First-principles data

Compound	System	Theory	Surface deformation energy [eV]	Deformation energy of the adsorbate [eV]	Interaction energy of adsorbate and substrate frozen in their adsorbed geometries [eV]	ΔE$_c$,nl on adsorption (nonlocal dispersion term) [eV]
InMe3 adsorbed on Si(111), with one CH3 on each top Si atom	associative (non-dissociative) adsorption at 0.87 nm⁻²	r²SCAN+rVV10	0.01	0.01	-0.51	-0.28
C$_2$H$_6$ adsorbed on the α-cristobalite SiO$_2$ (101) surface (4.9 single silanols nm⁻²)	associative (non-dissociative) adsorption at 0.61 nm⁻²	r²SCAN+rVV10	0.00	0.00	-0.25	-0.16